DFT results

When LuRh3 [Pm-3m] (wavelength: 633, thickness: 10) is calculated with PBEsol, for the best-conducting or the mean polarisation, the lowest plasmon resonance energy (max-conductivity or avg. polarization) is 3.05 eV.